Simulation summary

Task: estimate the DD-PBE0 on HSE06 geometries result for the P-vacancy pair (P_Ge–V_Si) in zinc-blende SiGe (an ordered alloy, charge -1, spin 1, about C3v symmetry, nucleus: Ge with 3 Si at 2.41 to 2.43 Å, with the most spin, mean of 3 alike) (remark: the ground state is unsure; the isotropic part lacks core polarization).
Answer: isotropic ⁷³Ge hyperfine constant -102 MHz and anisotropic ⁷³Ge hyperfine coupling constant b (A∥ = a + 2b) -5.70 MHz